Computed values

## bare Ru(0001) surface, band of the C-O stretch of CO bonded to Ru (mixed with the C-O stretch of CO bonded to W; one mode per cell) at the reacting site after the step W(CO)6 → W(CO)5* + CO*, supercell cross-section 1.0 nm²
rev-vdW-DF2 results
remark: the product may have lower forms
mean length of the stretching bonds: 1.161 Å

## hydroxylated hexagonal La2O3(0001), with 10.0 OH per nm², band of the O-H stretch of OH bonded to three La (7 modes per cell), 1.2 nm² cell
GGA-PBEsol results
remark: one of several forms of this termination
mean length of the stretching bonds: 0.972 Å

## bare Ir(111) surface, band of the antisymmetric Ge-H stretch of GeH3 bonded to Ir (one mode per cell) at the reacting site after the step GeH4 → GeH3* + H*, supercell cross-section 1.0 nm²
rev-vdW-DF2 results
remark: the product may have lower forms
mean length of the stretching bonds: 1.546 Å

## amorphous Al2O3 with 7.2 OH per nm², band of the Al-O stretch of OH bonded to Al and Hf (one mode per cell) at the reacting site after the step O-H* + HfCl4 → O-HfCl3* + HCl, 1.1 nm² cell
r²SCAN+rVV10 results
remark: one small patch, and a learned potential made the glass; other bonds also changed, which the equation doesn't show; the product may have lower forms
mean length of the stretching bonds: 1.818 Å
Cartesian force constant between the bond's two atoms (along the bond): 10.9 eV/Å²
share of the named motion in the band: 75 %

## α-cristobalite SiO₂(101) with a single-silanol density of 4.9 nm⁻², band of the symmetric N-C stretch of CH3 bonded to N (the lower in wavenumber of 2 such; one mode per cell) at the reacting site after the step Hf-O-H* + SiH(NMe2)3 → Hf-O-SiH(NMe2)2* + HNMe2 (earlier: HfCl4 binds at O-H and loses Cl as HCl, then H2O replaces the grafted group's Cl with OH, releasing HCl (three times)), supercell cross-section 1.6 nm²
GGA-PBEsol results
remark: the product may have lower forms
mean length of the stretching bonds: 1.469 Å

## AlN(10-10), with one NH2 on each top Al and one H on each top N, band of the Hf-N stretch of NH bonded to Al and Hf (mixed with the Hf-N stretch of NH2 bonded to Hf; one mode per cell) at the reacting site before the step N-H* + N-Hf(NH2)3* → (N)2Hf(NH2)2* + NH3 (earlier: HfCl4 binds at N-H and loses Cl as HCl, then NH3 replaces the grafted group's Cl with NH2, releasing HCl (three times)), 0.9 nm² cell
rev-vdW-DF2 results
mean length of the stretching bonds: 2.049 Å

## bare Cu(100) surface, band of the Mo-Cl stretch of Cl bonded to Mo (one mode per cell) at the reacting site after the step MoO2Cl2 → MoO2Cl* + Cl*, supercell cross-section 1.0 nm²
GGA-PBEsol results
remark: the product may have lower forms
mean length of the stretching bonds: 2.246 Å

## (0001) surface of β-Si₃N₄ bearing 6.0 NH₂ and 6.0 NH per square nanometer, band of the symmetric N-H stretch of weakly hydrogen-bonded NH2 bonded to Si (one mode per cell) at the reacting site after the step Ru(chd)(CO)3 → Ru(chd)(CO)2* + CO (chd = 1,3-cyclohexadiene), supercell cross-section 1.5 nm²
r²SCAN+rVV10 results
remark: the product may have lower forms
mean length of the stretching bonds: 1.009 Å
Cartesian force constant between the bond's two atoms (along the bond): 42.2 eV/Å²
hydrogen-bond length from H to C or N: 2.31 Å

## (110) face of zinc-blende ZnS covered with one H₂S per outermost zinc atom, with one in three molecules dissociated into SH and H, band of the less bonded S-H stretch of hydrogen-bonded SH2 bonded to Zn (one mode per cell) at the reacting site before the step S-H* + SiMe3(NMe2) → S-SiMe3* + HNMe2, supercell cross-section 1.2 nm²
r²SCAN+rVV10 results
mean length of the stretching bonds: 1.362 Å
Cartesian force constant between the bond's two atoms (along the bond): 21.3 eV/Å²
hydrogen-bond length from H to S: 2.56 Å

## bare Rh(111) surface, band of the N-N stretch of NH2 bonded to N and Rh (mixed with the wag of NH2 bonded to N and Rh; one mode per cell) at the reacting site after the step N2H4 → NHNH2* + H* (N2H4 dissociates at a bond to H), supercell cross-section 1.0 nm²
rev-vdW-DF2 results
remark: the product may have lower forms
mean length of the stretching bonds: 1.446 Å

## bare Mo(110) surface, band of the antisymmetric N-C stretch of CH3 bonded to N (mixed with the rock of CH3 bonded to N; one mode per cell) at the reacting site before the step NMe2* → MeN=CH2* + H* (earlier: NMe2 is adsorbed alone), supercell cross-section 1.1 nm²
r²SCAN+rVV10 results
mean length of the stretching bonds: 1.470 Å
Cartesian force constant between the bond's two atoms (along the bond): 17.6 eV/Å²
share of the named motion in the band: 61 %

## bare (101̄0) surface of GaN, band of the Mo-O stretch of O bonded to Mo (one mode per cell) at the reacting site after the step MoO2Cl2 → MoO2Cl* + Cl*, supercell cross-section 1.0 nm²
r²SCAN+rVV10 results
remark: the product may have lower forms
mean length of the stretching bonds: 1.665 Å
Cartesian force constant between the bond's two atoms (along the bond): 52.6 eV/Å²

## hydroxylated (001)-oriented monoclinic HfO₂ surface with 7.6 × 10¹⁴ bridging OH/cm², band of the O-H stretch of hydrogen-bonded OH bonded to two Hf (the lower in wavenumber of 2 such; one mode per cell) at the reacting site before the step O-H* + O-HfCl3* → (O)2HfCl2* + HCl (earlier: HfCl4 binds at O-H and loses Cl as HCl; one surface proton had also moved), supercell cross-section 1.1 nm²
r²SCAN+rVV10 results
mean length of the stretching bonds: 0.994 Å
Cartesian force constant between the bond's two atoms (along the bond): 34.5 eV/Å²
hydrogen-bond length from H to O: 1.73 Å

## Si₀.₅Ge₀.₅(100), with OH on each dimer's Si and H on its Ge, on alternate sides of the row, band of the Ge-H stretch of GeH bonded to three Si (one mode per cell) at the reacting site after the step O-H* + MoO2Cl2 → O-MoO2Cl* + HCl, supercell cross-section 1.2 nm²
GGA-PBEsol results
remark: one random arrangement of the alloy; the product may have lower forms
mean length of the stretching bonds: 1.543 Å

## bare (110) surface of InP, band of the antisymmetric C-H stretch of CH3 bonded to N (the higher in wavenumber of 2 such; 2 modes per cell) at the reacting site after the step SiMe3(NMe2) → SiMe3* + NMe2*, supercell cross-section 1.5 nm²
GGA-PBEsol results
remark: the product may have lower forms
mean length of the stretching bonds: 1.107 Å

## θ-TaN(0001), with a full layer of NH in the places of the next N, band of the symmetric Ta-N stretch of NH bonded to three Ta (mixed with the skeletal bend at NH bonded to three Ta; 11 modes per cell), supercell cross-section 0.9 nm²
rev-vdW-DF2 results
remark: an idealized termination
mean length of the stretching bonds: 2.100 Å

## bare monoclinic ZrO₂ (1̄11) slab, band of the symmetric Hf-O stretch of O bonded to Hf and two Zr (mixed with the skeletal bend at Zr bonded to seven O; one mode per cell) at the reacting site after the step HfCl3* → HfCl2* + Cl* (earlier: HfCl4 dissociates at its bond to Cl), supercell cross-section 1.3 nm²
GGA-PBEsol results
remark: the product may have lower forms
mean length of the stretching bonds: 2.001 Å

## TiN(111) with a full layer of O where the next N would be and H on 1/3 of those O, band of the O-H stretch of OH bonded to three Ti (one mode per cell) at the reacting site before the step O-H* + SiMe3(NMe2) → O-SiMe3* + HNMe2, supercell cross-section 0.9 nm²
rev-vdW-DF2 results
remark: an idealized termination
mean length of the stretching bonds: 0.974 Å

## a-InGaZnO₄ (6.9 OH/nm²), band of the W-F stretch of F bonded to W (mixed with the bend of OH bonded to Ga and W; the higher in wavenumber of 2 such; one mode per cell) at the reacting site after the step O-H* + WF6 → O-WF5* + HF, supercell cross-section 1.2 nm²
r²SCAN+rVV10 results
remark: one small patch, and a learned potential made the glass; the product may have lower forms
mean length of the stretching bonds: 1.865 Å
Cartesian force constant between the bond's two atoms (along the bond): 24.3 eV/Å²
share of the named motion in the band: 53 %